Calculated properties

With PBE, we obtain for CsCl-type MoAl a density ρ of 6.69 g/cm^3, a signed distance to the hull of all other phases (positive above) of 380 meV atom⁻¹, an E_coh per atom of 4.77 eV/atom and a total DOS at the Fermi energy of 1.32 per eV per atom.
Calculations on AsSeS (space group Fdd2) with r2SCAN yield a density ρ of 2.97 g/cm^3 and an E_coh per atom of 2.87 eV/atom.
Calculations on Cs3Al4Rh2F21 (space group C222_1) with r2SCAN+rVV10 yield a density ρ of 4.25 g/cm^3 and an E_coh per atom of 4.78 eV/atom.
Calculations on Na2W2Mo2O13 (space group Fmm2) with r2SCAN yield a density ρ of 5.62 g/cm^3, a signed distance to the hull of all other phases (positive above) of 59 meV atom⁻¹ and an E_coh per atom of 5.68 eV/atom.